Sr₂Si₅N₈ (#31) | r²SCAN | high-frequency dielectric constant: 4.27 | ionic dielectric constant ε_ion: 8.15 | refractive index: 2.07 | Δn: 0.020 | below-bandgap Fresnel reflectance: 0.121 | αe: 22.6 Å³ per formula unit
Na₂BaMg(PO₄)₂ (#147), electrons in the conduction band | HSE06+SOC | maximum S²σ/τ at 300 K: 2.8 ×10¹⁰ W/(m K² s) | maximum S²σ/τ at 600 K: 7.9 ×10¹⁰ W/(m K² s) | maximum S²σ/τ at 900 K: 14 ×10¹⁰ W/(m K² s)
GaNbO₄ (#30) | r²SCAN | powder SHG coefficient: 1.67 pm/V | max. d_SHG (all polarizations parallel): 3.52 pm/V | Miller δ: 0.025 pm/V
Ba2ScGaSe5 (Cmc21) | r²SCAN+rVV10 | F_vib including zero-point energy at 50 K: 24 meV/atom | F_vib including zero-point energy at 100 K: 18 meV/atom | F_vib including zero-point energy at 200 K: -6 meV/atom | F_vib including zero-point energy at 298 K: -41 meV/atom | F_vib including zero-point energy at 600 K: -194 meV/atom | F_vib including zero-point energy at 1000 K: -456 meV/atom
B-V2O5 (C2/c), holes | r²SCAN+SOC | thermoelectric power at 300 K and a carrier density of 1e+18 cm⁻³: 642 μV K⁻¹ | thermoelectric power at 300 K and a carrier density of 1e+19 cm⁻³: 444 μV K⁻¹ | thermoelectric power at 300 K and a carrier density of 1e+20 cm⁻³: 251 μV K⁻¹ | thermoelectric power at 300 K and a carrier density of 1e+21 cm⁻³: 88 μV K⁻¹
Sr₂InAlS₅ (#36), free holes | HSE06+SOC | thermoelectric power at 600 K and a carrier density of 1e+18 cm⁻³: 769 μV K⁻¹ | thermoelectric power at 600 K and a carrier density of 1e+19 cm⁻³: 571 μV K⁻¹ | thermoelectric power at 600 K and a carrier density of 1e+20 cm⁻³: 374 μV K⁻¹ | thermoelectric power at 600 K and a carrier density of 1e+21 cm⁻³: 185 μV K⁻¹
BaCuV₂O₇ (#62), at 600 K | r²SCAN | median phonon MFP for thermal transport: 6.5 nm | median heat-carrier speed: 2.4 km s⁻¹ | median phonon scattering time for heat-carrying modes: 2.5 ps
Sr2Pd3Sn4Ge (P-4m2) | r²SCAN (remark: has imaginary modes) | frequency of the most unstable phonon mode: -59 1/cm | highest phonon frequency ω_max: 194 1/cm